Calculated properties

non-crystalline In–Ga–Zn oxide with [In]:[Ga]:[Zn] = 2:1:2, O atom (bonded to 4 In; to 3 In without the defect; 2.79 Å from the defect) at an O vacancy (charge 0; the missing O was bonded to 3 In and 1 Ga; nearest metals Ga at 1.8 Å, In at 2.0 Å, In at 2.4 Å, In at 2.5 Å and Ga at 3.5 Å)
functional: DFT (r2SCAN)
remark: such values missed their lab check; a learned potential made the glass
NQCC C_Q for ¹⁷O: -3.39 MHz
η (EFG): 0.53

gas-phase dissociation MeOH⁺ → CH3⁺ + OH, parent molecule: methanol
functional: ωB97M-V//ωB97X-D3(BJ)
remark: not checked against measurements
ΔE_diss(0 K): 3.04 eV

CH3N adsorbed on Si-terminated Mo5Si3(110)
functional: RPBE//rev-vdW-DF2
remark: the same calculation in rev-vdW-DF2 missed its lab check
ΔE_f (vs. CH4(g), NH3(g), H2(g)): 0.65 eV

gaseous Ga(C5Me5)Me⁺, singlet, cation of: methyl(pentamethylcyclopentadienyl)gallium
functional: ωB97X-D3(BJ)
Hirshfeld charge q(Ga): 0.56 e
Hirshfeld charge on the pentamethylcyclopentadienyl ligand: 0.42 e
net Hirshfeld charge on the Me ligand: 0.02 e